| compound | space group | theory | softest optical mode frequency at q = 0 (negative if unstable) [cm^-1] |
|---|---|---|---|
| NiPtCoRu | P4mm | MACE-MPA-0 (machine-learned potential) | 86.71 |
| Zr2SiGe | Pmn21 | PET-MAD-S 1.6 (machine-learned potential) | 117.0 |
| MoGeSi | I4mm | DFT (PBE) | 192.5 |
| CaZn2AsSb | P3m1 | DFT (PBEsol) | 71.38 |
| GeBi2Te4 | R3m | rVV10 | 32.87 |
| CdHgSTe | R3m | Stillinger-Weber (force field) | 55.76 |
| CdCu2La2 | Cmmm | SevenNet-l3i5 (machine-learned potential) | 53.93 |
| Sc3InAlN5 | I4mm | PET-MAD-S 1.6 (machine-learned potential) | -151.9 |
| NiFeGe2 | Pmn2_1 | DFT (PBEsol) | 106.3 |
| AlInPSb | P3m1 | PET-OMat-S (machine-learned potential) | 49.62 |
| In3NPAs | P3m1 | PET-MAD-S 1.6 (machine-learned potential) | 40.28 |
| CaMn2PAs | P3m1 | MACE-MPA-0 (machine-learned potential) | 116.9 |
| AgAuNb2Sc2 | Cm | PET-OMat-S (machine-learned potential) | 58.90 |
| W3Ta | R-3m | DFT (PBE) | 138.6 |
| Bi4SSe3Te2 | C2/m | PBE+D4 | 43.10 |
| WGeSi | Cmmm | PET-MAD-S 1.6 (machine-learned potential) | 142.8 |